Computed values

Compound  Space group  System  Theory  Remark  Result
the reaction AlH(acac)* → AlH* + acac* on Co(0001)  -  acac: acetylacetonate  RPBE//rev-vdW-DF2  -  activation barrier from the adsorbed reactant 2.62 eV
single WSe₂ sheet on a polar monolayer In₂S₃ substrate of the α-In₂Se₃ structure type  -  2×2 on √3×√3 cells, rotated by 30°, the polar layer strained to fit, as the polar layer's dipole switches from away from WSe2 to toward it  HSE06-D3(BJ) on r²SCAN+rVV10 geometries  not checked against measurements  change in energy 1.16 meV/Å²
rutile (TiO₂)  -  Ni_Ti  HSE06  this charge state isn't settled  distance from the Ni atom to its nearest neighbour, O (charge 0) 1.88 Å; displacement of the Ni atom from the lattice site (charge 0) 0.00 Å; distance from the Ni atom to its nearest neighbour, O (charge -1) 1.91 Å; displacement of the Ni atom from the lattice site (charge -1) 0.00 Å; distance from the Ni atom to its nearest neighbour, O (charge -2) 2.05 Å; displacement of the Ni atom from the lattice site (charge -2) 0.00 Å
gamma2′-AuCd  -  -  TASK  not checked against measurements  ballistic conductance per area (across the (001) plane) 0.781 ×10¹⁵ S/m²; ballistic conductance per area (across the (100) plane) 0.818 ×10¹⁵ S/m²; ballistic conductance per area (across the (010) plane) 0.808 ×10¹⁵ S/m²; ballistic conductance per area (across the (110) plane) 0.810 ×10¹⁵ S/m²; ballistic conductance per area (across the (101) plane) 0.813 ×10¹⁵ S/m²; ballistic conductance per area (across the (011) plane) 0.793 ×10¹⁵ S/m²
a-Al₂O₃ (F coverage: 7.2 nm⁻²)  -  MoOCl4 adsorbed, 1.11 nm² cell  rev-vdW-DF2//r²SCAN+rVV10  not checked against measurements; includes a rearrangement of the surface; one patch of a glass that a learned potential made; the slab has a lower form  molecular adsorption energy (negative if bound) -1.08 eV
breakup of the free negative ion SiF₃(OAc)⁻ into SiF₂(OAc) and F⁻ fragments  -  -  ωB97M-V//ωB97X-D3(BJ)  not checked against measurements  dissociation energy at 0 K 4.01 eV
amorphous InGaZnO₄  -  O atom (bonded to 3 In and 1 Ga; 3.35 Å from the defect) at an O vacancy holding two H (charge +2; as one H on metal and a hydroxyl; the missing O was bonded to 3 In and 1 Ga; nearest metals In at 2.1 Å, In at 2.2 Å, Ga at 2.3 Å, In at 2.4 Å and Ga at 3.4 Å)  r²SCAN  not checked against measurements; a learned potential made the glass; without the cell's charged background, about 0.2 eV higher per unit of positive charge; with the core hole its sign may differ  initial-state O 1s binding-energy shift (relative to its element's mean in the defect-free film) 0.55 eV; initial-state O 1s binding-energy shift (relative to the same atom without the defect) 0.09 eV
a-Ta₂O₅ (4.7 OH/nm²)  -  reaction O-H* + HfCp2Me2 → O-Hf(C5H5)2Me* + CH4 (HfCp2Me2 = bis(cyclopentadienyl)dimethylhafnium), 1.27 nm² cell  r²SCAN+rVV10  one patch of a glass that a learned potential made; the slab has a lower form  length of the new Hf-O bond in the product 2.03 Å
bare Rh(111)  -  O atom (bonded to S, and to Rh of the surface) of intact adsorbed SOCl2, coverage 1.01 per nm²  PBEsol ΔSCF on r²SCAN+rVV10 geometries  not checked against measurements; at best metastable, as a reacted form is lower  core-level O 1s binding-energy shift (relative to O bonded to S in gaseous SOCl2, after adding the adsorbate-free surface's work function) -2.86 eV
clean Cu(111)  -  reaction Ru(tmm)(CO)3 → Ru(CO)3* + tmm* (Ru(tmm)(CO)3 = tricarbonyl(trimethylenemethane)ruthenium) at a full inhibitor layer of aniline (bound by aniline → C6H6N* + ½ H2; 5.4 per nm²), 1.48 nm² cell, gas at 10 Pa  transition-state theory on optB88-vdW//r²SCAN+rVV10  not checked against measurements; a structure isn't fully relaxed; a surface atom is drawn up, over an unknown barrier; from a constrained structure, not a true saddle; its electronic state is in doubt; with estimated vibrations  Arrhenius activation energy of the reaction from the adsorbed state (250 °C) 3.23 eV; log10 of the rate constant of the reaction from the adsorbed state in s⁻¹ (250 °C) -17.9; log10 of the reaction probability per collision (250 °C) -32.1
perovskite-structured NaTaO₃  -  (001) film at +3% biaxial strain, space group Cc, pseudocubic axes a ≤ b, single domain at 0 K and fixed strain  GGA-PBEsol  the same calculation in r2SCAN+rVV10 missed its lab check; the cell is polar, so this may be a frozen ferroelectric's response; r2SCAN+rVV10 missed a lab check of how strain shifts anatase's soft mode; the soft mode is very sensitive to the pseudopotentials  polarization induced by 1 MV/cm (normal to the film, in the softer sense) 5.27 μC/cm²; energy density stored at 1 MV/cm (normal to the film, in the softer sense) 2.58 J/cm³
otherwise clean Al0.5Ga0.5N(10-10)  -  reaction H* + H* → H2(g) (recombinative desorption) at two bonded surface atoms (Ga-H and N-H), 1.27 nm² cell  HSE06-D3(BJ)//r²SCAN+rVV10  r2SCAN+rVV10 missed its lab check on barriers; one random arrangement of the alloy  activation barrier 2.49 eV; reverse barrier (from the adsorbed products) 0.69 eV
gas-phase reaction GaH2Ph → GaH + C6H6  -  -  r²SCAN-D4//PBE0-D3(BJ)  not checked against measurements  activation enthalpy at 298 K (one step) 243.5 kJ/mol
second intermediate in the aqueous cleavage of the Si-N bond of Si(CH3)(OH)2-NHSiH3 (a cluster model of SiCN) by HF with H3O⁺  -  3 further explicit waters, etchant at 1 mol/L, its parts already together, associative path; at this point: adduct  B3LYP-D4/C-PCM  -  Si-N distance (bond to the leaving group) 2.026 Å; Si-F distance (new bond) 1.700 Å; angle between the new bond and the bond to the leaving group 172 degrees
isolated neutral Ca–Zn diatomic system  -  lowest electronic state found, relative to the separate atoms  scalar-relativistic MP2  not checked against measurements  interaction energy (1.2 Å apart) 39.33 eV; interaction energy (1.8 Å apart) 6.466 eV; interaction energy (2 Å apart) 3.945 eV; interaction energy (2.2 Å apart) 2.467 eV; interaction energy (2.4 Å apart) 1.383 eV; interaction energy (2.6 Å apart) 0.735 eV
the aqueous cleavage of the Si-O bond of Si(OH)3-OSiH3 (a cluster model of SiO2) by HF with acetic acid  -  3 further explicit waters, etchant at 1 mol/L, its parts already together, associative path  ωB97M-V/SMD//B3LYP-D4  this method missed its lab check  electronic energy of the fourth transition state relative to the separated reactants (Si-O breaks) -31.4 kJ/mol; electronic energy of the product complex relative to the separated reactants -61.3 kJ/mol
a stack of monoclinic HfO2(001) between TaC(001) electrodes  -  interface 1  GGA-PBEsol  one small model of the interface; the same calculation in HSE06 failed its lab check on electron barriers  hole barrier from the Fermi level to the oxide's VBM 3.52 eV
a-SiO₂ (4.1 OH/nm²)  -  reaction O-H* + MoOF4 → O-MoOF3* + HF at a full inhibitor layer of (dimethylamino)trimethylsilane (bound by SiMe3(NMe2) + H* → SiC3H9* + C2H7N; 2.8 per nm²), less one molecule per cell,, 1.45 nm² cell, gas at 10 Pa  transition-state theory on HSE06-D3(BJ)//r²SCAN+rVV10  not checked against measurements; one patch of a glass that a learned potential made; the slab has a lower form; with estimated vibrations  log10 of the net rate per site in s⁻¹, ignoring competing reactions (250 °C) -2.1; log10 of the net rate per site in s⁻¹, ignoring competing reactions (400 °C) -1.6; log10 of the net rate per site in s⁻¹, ignoring competing reactions (550 °C) -1.3
substitutional Mo at the Zr site 4.3 Å below the Si-terminated ZrSi₂(021) surface  -  axes c < a < b  rev-vdW-DF2  this method missed its lab check on pure metals  substitution energy (Mo taken from solid Mo, Zr returned to solid Zr) 1.84 eV; segregation energy (from the like site 4.6 Å deep, negative if this site is favored) -0.04 eV
the gas-phase dissociative electron attachment e⁻ + Pt(O2CH) → Pt + O2CH⁻  -  -  PBE0-D3(BJ)//ωB97X-D3(BJ)  not checked against measurements; a ground state's spin is unsure  thermochemical threshold energy at 0 K -0.42 eV
O-doped (20-21)[1-210] symmetric tilt grain boundary in hcp Ru  -  interstitial, 4.18 solute atoms per nm²  r²SCAN  -  shortest O-Ru distance 2.06 Å; Bader charge of the O solute -1.04 e; expansion normal to the boundary, relative to the clean one 0.27 Å
As DB (backed by 2 Ga) near the Al₂O₃/GaAs(001) interface (As-terminated GaAs)  -  0.7 Å into the GaAs from interface 1, the upper As-terminated (001) face of GaAs against Al2O3, total charge 0, reaction: among the atoms of As• + H2O, a step that breaks O-H and forms As-H and Al-O  HSE06  one path at one site in one model; a more direct path may be much lower; not checked against measurements  energy of the transition state relative to the neutral dangling bond alone and H2O in the gas -0.12 eV
gaseous Al(PH3)⁻  -  triplet, anion of: (phosphine)aluminium  B2GP-PLYP-D3(BJ)//ωB97X-D3(BJ)  the singlet is spin-contaminated, so the true gap is probably about twice this  electronic energy of the singlet relative to the triplet 0.12 eV
non-crystalline In–Ga–Zn oxide with [In]:[Ga]:[Zn] = 2:1:3  -  Zn atom (bonded to 4 O; 3.50 Å from the defect) (the lower in coupling of 2 such) at interstitial H (charge -1; as H on metal; nearest metals In at 1.8 Å, In at 2.5 Å, In at 2.9 Å, In at 3.2 Å and Zn at 3.3 Å)  LAK on r²SCAN geometries  such values missed their lab check; a learned potential made the glass; usually not the lowest form at this charge; the sign means little, as η is near 1  quadrupole coupling C_Q of ⁶⁷Zn 19.5 MHz
Re at the Σ19 (116)[1-10] symmetric tilt grain boundary in bcc Mo  -  one solute atom per 0.61 nm²  r²SCAN  only its sign was checked against measurements  Rice-Wang change in the work of separation per solute atom (negative if embrittling) (solute at its most stable site on either fracture surface) 0.35 eV; change in the work of separation per area (solute at its most stable site on either fracture surface) 0.09 J/m²
oxidation of the Ge–Ge bond in the germanium cluster model GeH(GeH₃)₂–GeH₃ by peracetic acid in aqueous solution  -  3 further explicit waters, etchant at 1 mol/L, one-step oxidation  PBE0-D3(BJ)/SMD//B3LYP-D4  this method missed its lab check; B3LYP-D4 and ωB97M-V disagree, so the saddle may be misplaced; ωB97M-V's barriers for Ge and SiGe are far above those from measured etch rates  Gibbs energy barrier at 25 °C (largest rise from the reactants or any minimum reached first) 127.8 kJ/mol; log10 of the Eyring rate per bond in s⁻¹ (25 °C, 1 mol/L of etchant) -9.6
pristine NiAl(110)  -  reacted COS (split into CO (on Ni) and S (on Al and Ni)), coverage 1.08 per nm²  r²SCAN on r²SCAN+rVV10 geometries  other products may be lower  work function with the adsorbate 4.99 eV
Al(CH₃)₂F adsorbed on the Al/Co-terminated CoAl(110) surface  -  -  rev-vdW-DF2  this method missed its lab check; some starts fell apart, so it may be short-lived  adsorption energy (negative if bound) -1.25 eV; formation energy (against Al(s), CH4(g), HF(g) and H2(g)) -1.35 eV
Mo on S's site in free-standing monolayer 2H-WS2  -  -  r²SCAN+rVV10  -  most stable charge with Fermi level in mid gap 0.00 e
aqueous-phase ligand substitution [PbF(H₂O)₃]⁺ + F⁻ → [PbF₂(H₂O)] + 2 H₂O  -  -  PBE0-D3(BJ)/SMD//B3LYP-D4 with no outer waters  the same calculation in ωB97M-V/SMD missed its lab check; the method's mean absolute error on like measurements is 8.8 log units  log10 of the binding constant at 25 °C 14.7
TiSi  Pnma  stoichiometric crystal  RPBE + transition-state theory with r²SCAN vibrations  the same calculation in r2SCAN missed its lab check on diffusion in compounds; leaves out a mechanism that could be faster; a lower path may exist  Arrhenius activation energy at 300 °C of the net-transport (not tracer) diffusivity of whole formula units (along a) 5.20 eV; log10 of the net-transport (not tracer) diffusivity of whole formula units in cm²/s at 100 °C (along a) -68.6; log10 of the net-transport (not tracer) diffusivity of whole formula units in cm²/s at 300 °C (along a) -44.0; log10 of the net-transport (not tracer) diffusivity of whole formula units in cm²/s at 400 °C (along a) -37.2
HfZrO₄  Pc  (Hᵢ + V_O) complex, polar orthorhombic phase, Hf and Zr in alternate (001) planes, charge +1, on the O site with 2 Hf at 2.04 to 2.14 Å and 1 Zr at 2.17 Å, atom: Zr with 6 O at 2.03 to 2.23 Å and 1 H at 2.26 Å, 2.3 Å from the defect  HSE06 ΔSCF on r²SCAN geometries  such values missed their lab check, which had only other elements; the H fills the vacancy  core-level Zr 3d binding-energy shift (relative to the perfect crystal) 0.15 eV